First-principles data

Task: estimate the r²SCAN+rVV10 result for orthorhombic CuTe(001) on top of zircon-type NbBO4(100) (remark: this method failed a lab check: work of separation).
Answer: interfacial work of separation 0.346 J/m2

Task: estimate the r²SCAN+rVV10 result for hexagonal Pt2Si3(0001) on top of hexagonal Ta2GaC(0001).
Answer: interfacial work of separation 4.44 J/m2, minimum distance across the interface d_min 2.58 Å and interfacial contact potential -0.606 eV